First-principles data

(100)-oriented collapsed tetragonal calcium iron arsenide surface, 5.9 Å film
functional: SevenNet-0 (machine-learned potential)
surface energy: 1.21 J/m²

cobalt monoaluminide (CoAl) [C2/m]
functional: GGA-PBEsol
net magnetic moment: 0.22 μB per atom

BaSnF4 [P4/nmm], sheet, 1 layer
functional: HSE06@PBE
electron affinity: 1.21 eV

Li11Mg [P-6m2]
functional: GGA-PBE
density of states within about 0.4 eV of the Fermi level: 0.433 states/eV per atom